Calculated properties

r2SCAN+rVV10 gives the BaAg2SiS4 (100) surface (I222, orthorhombic) a surface energy of 0.50 J m⁻².
derived from a search for surface states (r2SCAN+rVV10) gives MgZnSi2As4 (I-4, tetragonal) (remark: may differ on a face or cut of like energy) a semilocal Eg(surface)/Eg(bulk) of 59 %.
r2SCAN meta-GGA predicts that MgZrSb (P4/nmm, tetragonal) has an elastic shear modulus of 43 GPa and a modulus of elasticity of 109 GPa.
learned potential, on a structure that it relaxed and DFT didn't predicts that the (110) surface of MoSi (P4/nmm) (slab: large) has a ΔE_C* (MLFF energy and relaxation, not DFT-relaxed) of 1.67 eV, a ΔE_O* (MLFF energy and relaxation, not DFT-relaxed) of -0.79 eV and a carbon adsorption energy minus oxygen adsorption energy from a machine-learning force field (MLFF), on an MLFF-optimised structure not optimised by DFT of 2.46 eV.
a learned potential, on slabs that it relaxed and DFT didn't predicts that GaZrTaO6 (P321, trigonal) has a mean surface energy γ of the equilibrium morphology (slabs relaxed by ML force field, not by DFT) of 1.58 J m⁻², a Wulff area fraction of the main facet family from slabs relaxed with a machine-learning potential but not with DFT of 23 %, a flatness of the Wulff construction from slabs optimized with a machine-learned interatomic potential and not with DFT of 1, a Wulff shape elongation (MLIP-relaxed slabs, no DFT relaxation) of 1.08 and a sphericity Ψ of the Wulff construction from slabs optimized with a machine-learned interatomic potential and not with DFT of 0.97.
r2SCAN meta-GGA predicts that Ti5C4N (C2/m, monoclinic) has an elastic shear modulus of 210 GPa and a modulus of elasticity of 500 GPa.
r2SCAN meta-GGA gives the (11-23) surface of Ca2Ta3N6 (P63/mcm) an IP of 3.94 eV.
r2SCAN meta-GGA predicts that hexagonal perovskite Ba5Ta4O15 has a magnetization M of 0.00 μB per atom.
HSE06 hybrid DFT predicts that Lu7As3Se6 (P-31m, trigonal) has a calculated bandgap of 0.82 eV.
DFT-LDA gives Ta3ZnSi5 (C2, monoclinic) a ρ of 9.69 g cm⁻³, an energy relative to competing phases of 74 meV atom⁻¹ and a D(EF) of 0.27 per eV per atom.
r2SCAN+rVV10 predicts that AgAl3As2Te2 (P-4m2, tetragonal) has a magnetization M of 0.00 μB per atom.
r2SCAN+U predicts that SrMn4(PO4)6 (P21, monoclinic) has a formation energy per atom of -2.30 eV atom⁻¹.
HSE06+D3 gives PtRuP8F24 (R3m, rhombohedral) a V/N of 16.0 Å^3/atom.
r2SCAN meta-GGA gives Th4N5 (R-3m, rhombohedral) a formation energy per atom of -1.77 eV atom⁻¹.
r2SCAN meta-GGA predicts that Sc6(CN2)3N4 (C2/m, monoclinic) has a V/N of 12.7 Å^3/atom.
r2SCAN meta-GGA gives Fe3CoAl4 (P4/mmm, tetragonal) a V/N of 12.2 Å^3/atom.